Calculated properties

r2SCAN+rVV10 predicts that the reaction Ir(acac)3 → C15H20IrO6* + H* (by C-H scission; Ir(acac)3 = tris(acetylacetonato)iridium) on bare Ru(0001) (1.57 nm² cell) has a Bader charge of the reacting Ru atom at the transition state of 0.06 e, a Bader charge of the reacting C atom at the transition state of -0.09 e and a Bader charge of the reacting H atom at the transition state of -0.03 e.